DFT results

r²SCAN run on V_Ga near the interface of Al2O3 on Ga-terminated GaAs(001), 0.1 Å into the GaAs from interface 1, the upper cation-terminated (001) face of GaAs against Al2O3, at a site bonded to 2 As + 3 O (remark: one site in one model; shallow levels aren't counted; includes a wider rearrangement of the stack) finished: lowest-energy charge state with the Fermi level at the GaAs valence band edge = -1 e, equilibrium charge state with EF at the conduction band edge of GaAs = -3 e